Computed values

We ran r²SCAN ΔSCF on r²SCAN+rVV10 geometries on a surface Ru atom (bonded to 9 Ru, and to C of the adsorbate; level with the adsorbate-free surface's top heavy atom; one of 6 alike) beside reacted AlMe3 (split into CH3Al (on Ru) and 2 × CH3 (on Ru)) on adsorbate-free Ru(0001) (adsorbed at an areal density of 0.99/nm²) (remark: its lab check passed, but had no case like this; other products may be lower) and found that its core-level Ru 3d5/2 binding energy (from the Fermi level, calibrated to one measured line) is 279.73 eV, its core-level Ru 3d5/2 binding-energy shift (relative to the substrate's own line) is -0.26 eV, its initial-state part of the Ru 3d5/2 shift (relative to the substrate's own line) is -0.20 eV and its final-state (screening) part of the Ru 3d5/2 shift (relative to the substrate's own line) is -0.06 eV.